When cleavage fracture on (110) planes in lead telluride (Fm-3m, cubic) (cut between atomic planes 2.31 Å apart, with Pb and Te outermost on both sides) is calculated with DFT-r2SCAN (remark: on a k-mesh that may miss the band edges), the computed band gap at a rigid opening of 0.15 Å is 1.10 eV, the computed band gap at a rigid opening of 0.3 Å is 1.08 eV, the computed band gap at a rigid opening of 0.45 Å is 1.05 eV, the computed band gap at a rigid opening of 0.6 Å is 1.01 eV, the computed band gap at a rigid opening of 0.66 Å is 0.99 eV and the computed band gap at a rigid opening of 0.8 Å is 0.94 eV.
We ran DFT-r2SCAN on an O atom (bonded to 1 In, 1 Ga and 2 Zn; 3.10 Å from the defect) at an O vacancy (charge 0; the missing O was bonded to 2 In and 2 Zn; nearest metals In at 1.4 Å, Zn at 2.0 Å, Zn at 2.0 Å, Zn at 3.3 Å and Ga at 3.3 Å) in melt-quenched amorphous InGaZnO4 (quench rate 270 K/ps) (remark: such values missed their lab check; a learned potential made the glass; the structure isn't a minimum in HSE06; includes a lasting rearrangement of the glass) and found that its ¹⁷O quadrupole coupling constant (C_Q) is -2.07 MHz and its asymmetry parameter η of the electric field gradient tensor is 0.36.
When a single Rh adatom at an A step (with a square microfacet), with Sb in every second site of its edge, of Rh(111) is calculated with transition-state theory on r2SCAN+rVV10 with PBEsol's prefactor (remark: this method missed its lab check on barriers; the adatom is metastable, as it's lower once it enters or rearranges the surface; the slab's magnetism may be an artefact; the added element's arrangement is assumed), the per-path rate constant for interlayer hopping down the step at 25 °C is 33 s⁻¹, the per-path rate constant for interlayer hopping down the step at 100 °C is 5200 s⁻¹, the per-path rate constant for interlayer hopping down the step at 250 °C is 1.6e+06 s⁻¹ and the per-path rate constant for interlayer hopping down the step at 400 °C is 4e+07 s⁻¹.
When zirconium dibromide (R-3, rhombohedral) is calculated with r2SCAN+rVV10//rev-vdW-DF2 (remark: not checked against measurements; has imaginary modes; open d shells are described poorly without a U), the harmonic formation free energy at 200 °C relative to solid Zr and gaseous Br2 at 1 bar is -1.385 eV/atom, the harmonic formation free energy at 300 °C relative to solid Zr and gaseous Br2 at 1 bar is -1.332 eV/atom and the harmonic formation free energy at 400 °C relative to solid Zr and gaseous Br2 at 1 bar is -1.280 eV/atom.